monoclinic HfO2 in P21/c, Al on Hf's site next to Al on Hf's site, net spin 1 μB at charge -1 and 0 μB at charge -2, in a metastable form at charge -1 | HISS (remark: one charge is never the lowest (negative U)) | mass-weighted displacement ΔQ between charge states -1 and -2: 3.00 amu^½ Å | maximum atomic displacement between charge states -1 and -2: 0.18 Å
4H-silicon carbide, (P_Si–Va_Si) defect complex, first defect on the hexagonal (h) and second on the cubic (k) Si site, net magnetic moment 2 μB when the charge is -1 and 1 μB when it is -2 | DD-r²SCAN | mass-weighted displacement ΔQ between charge states -1 and -2: 0.72 amu^½ Å | maximum atomic displacement between charge states -1 and -2: 0.07 Å